Calculated properties

| formula | symmetry | case | functional | remark | result |
|---|---|---|---|---|---|
| TaMoN | P4/nmm | - | rev-vdW-DF2 | - | magnetization M 0.00 Bohr magnetons per atom |
| CrMo2O15W2 | P-1, #2 | - | r2SCAN+rVV10 | - | shear modulus 34 GPa; Young's modulus (Y) 80 GPa |
| CuNi3Zn4 | P4/mmm, #123 | (104) surface, non-spin-polarized | r2SCAN | - | surface energy per unit area 1.55 J m-2 |
| ordered Ba0.5Sr0.5SnSe2 | P2, #3 | (101) surface | r2SCAN+rVV10 | - | surface energy per unit area 0.31 J m-2 |
| ordered Mg0.5Hg0.5SiP2 | I-4, #82 | - | r2SCAN+rVV10 | - | shallow-donor binding energy in the hydrogenic effective-mass approximation 30.2 meV; a_B* of a hydrogen-like donor 18.8 Å; static permittivity ε_s in the screened Coulomb potential of a point charge 12.6 |
| Mn2O7Pb2 | Fd-3m, #227 | - | r2SCAN | - | maximum local magnetic moment 2.43 μB; saturation magnetic polarisation J_s 0.38 T; abs(P(E_F)) 64 %; energy change from FM to the most stable non-FM ordering 44 meV per magnetic atom |
| AcAt3 | P63/m, #176 | (23-50) surface | r2SCAN+rVV10 | perhaps lowered by a distortion | surface energy per unit area 0.20 J m-2 |
| NaO3W | Cmcm, #63 | - | r2SCAN | - | magnetization M 0.00 Bohr magnetons per atom |
| Mg2PtO4 | Cm | - | HSE06 | - | calculated energy band gap 2.70 eV |
| Cd2F10O2Rb4W | Pm, #6 | - | r2SCAN+rVV10 | - | magnetization M 0.00 Bohr magnetons per atom |
| In2N3W2 | P-6m2, #187 | - | r2SCAN+rVV10 | - | Wulff-shape surface energy Σγ_hkl A_hkl/ΣA_hkl 1.11 J m-2; surface area fraction of the dominant form on the equilibrium crystal shape 55 %; particle flatness (Wulff model) 2.8; elongation ratio of the Wulff shape 1; sphericity Ψ of the equilibrium particle shape 0.77; formation energy ΔE_f for a 5 nm crystallite -0.280 eV per atom |
| yttrium oxytungstate | P42/mnm, #136 | - | r2SCAN, harmonic | - | lowest zone-centre optical mode frequency calculated with r2SCAN (negative if imaginary) 71 1/cm; highest q = 0 phonon frequency from the analytic part of the r2SCAN dynamical matrix 842 1/cm; ω_min at cell-doubling q-points (r2SCAN, negative if imaginary) 21 1/cm; most negative vibrational frequency with the r2SCAN meta-GGA (0 if all frequencies are real) 0 1/cm; max. phonon freq. (r2SCAN) 842 1/cm; average phonon frequency (r2SCAN) 346 1/cm |
| 1T-molybdenum disulfide | - | (10-10) surface | r2SCAN+D4 | perhaps lowered by a distortion | surface energy per unit area 0.23 J m-2 |
| WMoB8 | P-6m2 | (20-23) surface | r2SCAN | - | surface energy per unit area 3.28 J m-2 |
| S4SiTh | P21/c, #14 | - | PBEsol | - | ΔH_f -1.30 eV per atom |
| C14 Os2Zr | - | (21-30) surface | r2SCAN | - | E_vac − E_F 4.28 eV |
| KGaAs2O7 | P-1 | - | HSE06 | - | calculated smallest direct gap 5.15 eV |
| NPbSc2Y | P4/mmm, #123 | element: N, hole: whole | r2SCAN, with a whole hole | - | absorption cross-section at the first N K-edge peak with a full core hole 1.326 Mb |
| B8Ca23O24PtSb8 | P3, #143 | - | r2SCANh | - | ΔH_f -2.55 eV per atom |
| LaRhGe | P4/nmm | - | r2SCAN | - | V/N 22.0 A^3/atom |
| LaNiO3 | Pbcm, #57 | - | r2SCAN | - | calculated smallest direct gap 0.69 eV |
| Al2S5SiTe2Tl4 | P-1, #2 | - | r2SCAN | - | ΔH_f -0.76 eV per atom |
| Ge3O16Ti3Zn4 | P1, #1 | (1-10) surface | r2SCAN | - | surface energy per unit area 1.04 J m-2 |
| Te20Zr19 | R3m, #160 | - | r2SCAN | - | theoretical density 7.35 g/cm^3; formation energy with respect to competing phases 29 meV/atom; cohesive energy 4.95 eV per atom; Fermi-level density of states 0.24 per eV per atom |